DFT results

## Zn-doped Σ7(111) twist grain boundary in fcc Cu, solute concentration at the boundary of 1 atom/1.16 nm²
DFT (PBEsol) results
remark: only its sign in r2SCAN was checked against measurements
change in ideal work of separation per segregant atom, Rice-Wang thermodynamic model, segregant at its most favourable site on either fracture surface (negative if embrittling): -0.19 eV

## hcp Ru Σ7 (0001) twist grain boundary containing Ni, solute concentration at the boundary of 1 atom/1.33 nm²
DFT (PBEsol) results
remark: only its sign in r2SCAN was checked against measurements
change in ideal work of separation per segregant atom, Rice-Wang thermodynamic model, segregant at its most favourable site on either fracture surface (negative if embrittling): -0.03 eV

## interfacial Cr in the Mo(110)/Ta-TaN(0001) coincidence interface (Ta-terminated TaN, WC structure type), 1 solute per 1.05 nm², 15:14 surface unit cell match, twist angle 0.4°, TaN strain 1.4% and -0.7%
RPBE results
remark: the same calculation in r2SCAN missed its lab check; an idealized interface, with no sites tried inside the TaN
Δ(2γ_int) per solute atom in the Rice-Wang model, solute on the TaN fracture surface (negative = embrittling): 0.21 eV

## Sn-for-W substitution at the (112)[1-10] symmetric tilt grain boundary in WSi2 with the C11b structure, solute concentration at the boundary of 1 atom/0.82 nm²
RPBE results
remark: not checked against measurements
change in ideal work of separation per segregant atom, Rice-Wang thermodynamic model, segregant remaining at its as-fractured site (negative if embrittling): -2.89 eV

## Hf at the Cu(111)/TiN(111) coincidence interface with Ti-terminated TiN, 1 solute per 0.66 nm², 4:3 surface unit cell match, twist angle 30°, TiN strain -2.4% and -2.4%
r2SCAN meta-GGA results
remark: this method missed its lab check; an idealized interface, with no sites tried inside the TiN; the conductor would break within itself first
Rice-Wang change in work of separation per solute atom, solute on the Cu fracture surface (negative if embrittling): -0.05 eV
change in the Griffith work of interfacial separation due to the solute (solute on the Cu fracture surface): -0.01 J/m^2

## copper substituted for aluminum at the coincidence interface of IrAl(110) and oxygen-terminated alpha-quartz SiO2(0001), 1 solute per 1.27 nm², 10:6 surface unit cell match, twist angle 0°, SiO2 strain 1.4% and -0.6%
r2SCAN meta-GGA results
remark: this method missed its lab check; an idealized interface, with no sites tried inside the SiO2; the partner has distorted; the host has moments that may be an artifact; the conductor would break within itself first; the fracture surfaces are metastable; the bare oxygen-rich face may have a lower form
Δ(2γ_int) per solute atom in the Rice-Wang model, solute on the IrAl fracture surface (negative = embrittling): -1.04 eV
change in Griffith work of interfacial separation due to the solute, per unit area, solute on the IrAl free surface after cleavage: -0.13 J/m^2

## rhodium at the Σ13 (510)[001] symmetric tilt boundary of body-centered cubic Mo, solute concentration at the boundary of 1 atom/0.76 nm²
r2SCAN meta-GGA results
remark: only its sign was checked against measurements
change in ideal work of separation per segregant atom, Rice-Wang thermodynamic model, segregant remaining at its as-fractured site (negative if embrittling): -0.66 eV
ΔW_sep per unit area, no solute redistribution after cleavage: -0.14 J/m^2

## Mn substituting for Ti at the (131) twin boundary in C54 TiSi2, one solute atom per 0.73 nm², with a the shortest axis and c the longest
RPBE results
remark: not checked against measurements
change in ideal work of separation per segregant atom, Rice-Wang thermodynamic model, segregant at its most favourable site on either fracture surface (negative if embrittling): -0.35 eV